Relaxed structures from a DFT study of Si on B's site next to a vacancy of B in BN (F-43m)

They can include metastable forms, forms that only their symmetry keeps from distorting, and reference structures, such as a clean host or a free molecule. Many lattices were held, and may come from another functional. Learned potentials proposed many of the starting structures, and made any amorphous part.

A supercell with the defect (46 B, 48 N and 1 Si atoms, charge -2), relaxed in r2SCAN:
95
Lattice="7.2196 -3.6098 3.6098 7.2196 -1.8049 -5.4147 0 9.0245 -1.8049" pbc="T T T"
B 7.227 1.804 -5.402
B 9.026 3.608 -5.413
B 7.208 5.422 -5.433
B 10.801 5.385 -5.41
B 5.412 7.216 -5.434
N 8.131 -0.899 -4.489
N 6.322 0.918 -4.496
N 9.914 0.879 -4.496
N 8.128 2.704 -4.51
N 6.318 4.499 -4.522
N 9.912 4.508 -4.505
N 4.511 6.311 -4.514
N 8.13 6.315 -4.524
N 11.655 2.628 -4.433
B 9.018 -1.796 -3.616
B 7.223 0.003 -3.615
B 10.824 0.003 -3.595
B 5.428 1.807 -3.612
B 9.032 1.795 -3.6
B 12.594 1.839 -3.643
B 3.615 3.607 -3.599
B 7.227 3.597 -3.608
B 10.862 3.567 -3.639
B 5.41 5.379 -3.632
B 9.032 5.394 -3.615
B 3.576 7.217 -3.637
N 6.383 6.247 -2.772
N 11.733 -2.71 -2.71
N 6.319 -0.904 -2.708
N 9.93 -0.912 -2.694
N 13.538 -0.893 -2.695
N 4.516 0.912 -2.717
N 8.124 0.892 -2.698
N 11.73 0.875 -2.68
N 2.712 2.708 -2.701
N 6.322 2.69 -2.724
N 9.914 2.691 -2.684
N 13.529 2.711 -2.711
N 4.513 4.514 -2.705
N 8.155 4.493 -2.729
N 11.739 4.505 -2.711
N 2.679 6.321 -2.732
B 12.672 -3.645 -1.837
B 7.243 -1.814 -1.832
B 10.835 -1.816 -1.803
B 5.412 0.026 -1.831
B 9.03 -0.005 -1.799
B 12.627 -0.005 -1.8
B 3.617 1.82 -1.794
B 7.223 1.81 -1.808
B 10.824 1.79 -1.808
B 1.812 3.615 -1.784
B 5.452 3.642 -1.77
B 9.022 3.586 -1.812
B 7.237 5.333 -1.78
B 3.581 5.41 -1.775
B 1.783 7.237 -1.823
N 4.47 -0.843 -0.963
N 6.398 4.444 -0.985
N 9.931 -2.714 -0.903
N 8.125 -0.909 -0.896
N 11.735 -0.91 -0.895
N 2.701 0.916 -0.9
N 6.318 0.902 -0.901
N 9.93 0.889 -0.893
N 0.935 2.729 -0.884
N 4.52 2.711 -0.895
N 8.131 2.684 -0.907
N 2.692 4.504 -0.897
N 9.921 4.509 -0.916
N 0.896 6.323 -0.908
N 4.332 6.306 -0.892
B 10.837 -3.62 -0.015
B 9.027 -1.818 0.013
B 3.577 0.027 0.003
B 7.243 0.027 0.009
B 1.802 1.813 0.024
B 5.412 1.825 0.004
B 9.018 1.812 -0.009
B 3.642 3.64 0.044
B 7.181 3.646 -0.034
Si 5.4 -1.875 0.07
N 8.133 -2.712 0.907
N 2.679 -0.878 0.898
N 4.511 0.904 0.908
N 8.13 0.913 0.904
N 6.31 2.711 0.898
N 8.114 4.522 0.892
N 6.383 -0.838 0.972
B 9.012 -3.61 1.805
B 5.41 0.022 1.84
B 7.209 1.824 1.798
B 7.237 -1.83 1.887
N 6.398 -2.625 2.776
B 7.181 -3.576 3.574

A supercell with the defect (46 B, 48 N and 1 Si atoms, charge -2), relaxed in HSE06:
95
Lattice="7.2196 -3.6098 3.6098 7.2196 -1.8049 -5.4147 0 9.0245 -1.8049" pbc="T T T"
B 7.227 1.804 -5.402
B 9.026 3.608 -5.413
B 7.209 5.421 -5.433
B 10.798 5.388 -5.409
B 5.412 7.216 -5.434
N 8.131 -0.9 -4.489
N 6.321 0.918 -4.495
N 9.914 0.879 -4.496
N 8.128 2.704 -4.509
N 6.319 4.499 -4.522
N 9.912 4.508 -4.504
N 4.511 6.311 -4.514
N 8.13 6.315 -4.524
N 11.651 2.625 -4.429
B 9.018 -1.795 -3.615
B 7.222 0.003 -3.615
B 10.824 0.003 -3.595
B 5.427 1.807 -3.612
B 9.031 1.796 -3.6
B 12.594 1.836 -3.64
B 3.615 3.608 -3.6
B 7.227 3.597 -3.608
B 10.858 3.567 -3.636
B 5.411 5.379 -3.632
B 9.032 5.395 -3.615
B 3.577 7.217 -3.637
N 6.385 6.245 -2.774
N 11.732 -2.71 -2.71
N 6.318 -0.904 -2.708
N 9.93 -0.912 -2.694
N 13.539 -0.893 -2.694
N 4.515 0.913 -2.718
N 8.124 0.893 -2.698
N 11.731 0.875 -2.68
N 2.711 2.708 -2.702
N 6.321 2.69 -2.724
N 9.914 2.691 -2.684
N 13.529 2.711 -2.711
N 4.513 4.514 -2.705
N 8.155 4.493 -2.729
N 11.739 4.505 -2.71
N 2.679 6.32 -2.732
B 12.672 -3.642 -1.834
B 7.243 -1.813 -1.832
B 10.835 -1.815 -1.803
B 5.412 0.026 -1.831
B 9.03 -0.005 -1.8
B 12.628 -0.006 -1.799
B 3.617 1.82 -1.794
B 7.222 1.81 -1.808
B 10.824 1.791 -1.807
B 1.812 3.615 -1.785
B 5.452 3.639 -1.773
B 9.021 3.587 -1.811
B 7.24 5.334 -1.783
B 3.578 5.409 -1.778
B 1.784 7.236 -1.822
N 4.469 -0.842 -0.964
N 6.4 4.441 -0.988
N 9.931 -2.713 -0.904
N 8.125 -0.909 -0.897
N 11.735 -0.91 -0.895
N 2.701 0.916 -0.9
N 6.318 0.902 -0.901
N 9.93 0.889 -0.894
N 0.935 2.729 -0.884
N 4.519 2.71 -0.895
N 8.131 2.684 -0.906
N 2.692 4.503 -0.897
N 9.92 4.51 -0.916
N 0.897 6.323 -0.908
N 4.327 6.308 -0.893
B 10.837 -3.62 -0.015
B 9.027 -1.817 0.012
B 3.577 0.027 0.003
B 7.243 0.027 0.009
B 1.801 1.812 0.023
B 5.412 1.824 0.004
B 9.018 1.811 -0.009
B 3.639 3.637 0.044
B 7.183 3.643 -0.034
Si 5.4 -1.876 0.07
N 8.133 -2.712 0.906
N 2.679 -0.879 0.899
N 4.511 0.904 0.908
N 8.13 0.913 0.904
N 6.31 2.711 0.899
N 8.114 4.522 0.893
N 6.385 -0.837 0.974
B 9.012 -3.61 1.805
B 5.411 0.022 1.84
B 7.209 1.823 1.798
B 7.24 -1.827 1.886
N 6.4 -2.622 2.778
B 7.184 -3.576 3.577

A supercell with the defect (46 B, 48 N and 1 Si atoms, charge -2), relaxed in PBEsol:
95
Lattice="7.2196 -3.6098 3.6098 7.2196 -1.8049 -5.4147 0 9.0245 -1.8049" pbc="T T T"
B 7.226 1.803 -5.402
B 9.026 3.608 -5.412
B 7.209 5.421 -5.432
B 10.798 5.389 -5.406
B 5.412 7.216 -5.434
N 8.129 -0.9 -4.491
N 6.32 0.917 -4.497
N 9.914 0.879 -4.497
N 8.127 2.704 -4.509
N 6.319 4.498 -4.522
N 9.911 4.508 -4.502
N 4.511 6.312 -4.514
N 8.131 6.315 -4.525
N 11.657 2.63 -4.434
B 9.018 -1.795 -3.615
B 7.221 0.003 -3.616
B 10.825 0.003 -3.596
B 5.426 1.807 -3.613
B 9.031 1.796 -3.601
B 12.596 1.837 -3.641
B 3.615 3.607 -3.6
B 7.226 3.597 -3.608
B 10.859 3.569 -3.637
B 5.41 5.38 -3.632
B 9.031 5.395 -3.615
B 3.578 7.217 -3.636
N 6.389 6.242 -2.777
N 11.732 -2.71 -2.71
N 6.318 -0.904 -2.708
N 9.93 -0.911 -2.695
N 13.539 -0.893 -2.694
N 4.514 0.913 -2.718
N 8.123 0.893 -2.699
N 11.732 0.876 -2.681
N 2.711 2.708 -2.702
N 6.32 2.691 -2.723
N 9.914 2.692 -2.684
N 13.529 2.71 -2.711
N 4.512 4.514 -2.705
N 8.155 4.493 -2.729
N 11.738 4.506 -2.71
N 2.68 6.32 -2.731
B 12.669 -3.644 -1.836
B 7.243 -1.812 -1.832
B 10.835 -1.815 -1.803
B 5.413 0.026 -1.831
B 9.029 -0.004 -1.801
B 12.629 -0.006 -1.799
B 3.616 1.819 -1.795
B 7.221 1.811 -1.808
B 10.825 1.791 -1.808
B 1.811 3.614 -1.785
B 5.45 3.641 -1.771
B 9.021 3.588 -1.811
B 7.239 5.336 -1.781
B 3.578 5.406 -1.779
B 1.785 7.236 -1.821
N 4.468 -0.841 -0.964
N 6.395 4.447 -0.983
N 9.931 -2.713 -0.904
N 8.125 -0.908 -0.897
N 11.735 -0.91 -0.896
N 2.7 0.916 -0.9
N 6.318 0.903 -0.901
N 9.93 0.889 -0.894
N 0.935 2.728 -0.884
N 4.518 2.711 -0.896
N 8.13 2.685 -0.905
N 2.691 4.502 -0.897
N 9.92 4.51 -0.916
N 0.898 6.322 -0.908
N 4.328 6.296 -0.881
B 10.836 -3.619 -0.014
B 9.027 -1.816 0.012
B 3.578 0.026 0.003
B 7.243 0.027 0.008
B 1.801 1.811 0.022
B 5.412 1.824 0.004
B 9.018 1.811 -0.009
B 3.639 3.638 0.042
B 7.182 3.644 -0.031
Si 5.402 -1.881 0.076
N 8.132 -2.711 0.906
N 2.681 -0.88 0.899
N 4.512 0.904 0.908
N 8.131 0.914 0.905
N 6.31 2.711 0.899
N 8.114 4.521 0.893
N 6.389 -0.833 0.977
B 9.013 -3.61 1.805
B 5.41 0.022 1.84
B 7.21 1.823 1.799
B 7.238 -1.829 1.884
N 6.394 -2.628 2.772
B 7.182 -3.579 3.576

A supercell with the defect (46 B, 48 N and 1 Si atoms, charge -2), relaxed in RPBE:
95
Lattice="7.2196 -3.6098 3.6098 7.2196 -1.8049 -5.4147 0 9.0245 -1.8049" pbc="T T T"
B 7.226 1.803 -5.402
B 9.026 3.608 -5.412
B 7.209 5.421 -5.432
B 10.8 5.387 -5.407
B 5.412 7.216 -5.434
N 8.129 -0.9 -4.491
N 6.32 0.917 -4.497
N 9.915 0.88 -4.497
N 8.127 2.704 -4.509
N 6.319 4.499 -4.522
N 9.911 4.507 -4.502
N 4.511 6.312 -4.514
N 8.131 6.315 -4.524
N 11.66 2.634 -4.438
B 9.018 -1.796 -3.616
B 7.222 0.003 -3.616
B 10.824 0.004 -3.596
B 5.426 1.807 -3.612
B 9.031 1.796 -3.601
B 12.595 1.838 -3.642
B 3.615 3.608 -3.6
B 7.226 3.598 -3.608
B 10.86 3.568 -3.638
B 5.41 5.38 -3.632
B 9.031 5.395 -3.615
B 3.578 7.217 -3.635
N 6.388 6.244 -2.776
N 11.732 -2.711 -2.71
N 6.318 -0.904 -2.708
N 9.93 -0.912 -2.695
N 13.539 -0.893 -2.694
N 4.514 0.913 -2.718
N 8.123 0.893 -2.699
N 11.732 0.876 -2.682
N 2.711 2.708 -2.702
N 6.32 2.692 -2.722
N 9.915 2.692 -2.685
N 13.529 2.71 -2.711
N 4.512 4.514 -2.704
N 8.154 4.494 -2.728
N 11.738 4.506 -2.711
N 2.681 6.32 -2.73
B 12.67 -3.645 -1.837
B 7.243 -1.812 -1.832
B 10.835 -1.815 -1.803
B 5.413 0.025 -1.83
B 9.029 -0.004 -1.801
B 12.628 -0.005 -1.8
B 3.617 1.82 -1.794
B 7.222 1.811 -1.808
B 10.825 1.791 -1.808
B 1.811 3.614 -1.785
B 5.45 3.642 -1.77
B 9.021 3.588 -1.811
B 7.237 5.336 -1.78
B 3.58 5.407 -1.778
B 1.785 7.236 -1.821
N 4.469 -0.842 -0.963
N 6.391 4.451 -0.979
N 9.931 -2.713 -0.903
N 8.125 -0.908 -0.897
N 11.735 -0.91 -0.896
N 2.701 0.915 -0.9
N 6.318 0.903 -0.901
N 9.93 0.89 -0.894
N 0.934 2.728 -0.884
N 4.518 2.711 -0.896
N 8.129 2.686 -0.905
N 2.692 4.502 -0.897
N 9.92 4.51 -0.916
N 0.898 6.322 -0.908
N 4.334 6.293 -0.879
B 10.836 -3.62 -0.014
B 9.027 -1.817 0.012
B 3.578 0.026 0.003
B 7.243 0.027 0.008
B 1.801 1.811 0.022
B 5.412 1.824 0.004
B 9.018 1.811 -0.009
B 3.64 3.639 0.043
B 7.181 3.645 -0.032
Si 5.401 -1.881 0.075
N 8.132 -2.711 0.906
N 2.681 -0.88 0.899
N 4.511 0.904 0.908
N 8.131 0.914 0.905
N 6.31 2.711 0.899
N 8.114 4.521 0.893
N 6.388 -0.835 0.975
B 9.012 -3.61 1.805
B 5.41 0.022 1.84
B 7.209 1.823 1.798
B 7.237 -1.83 1.884
N 6.391 -2.631 2.769
B 7.181 -3.578 3.575
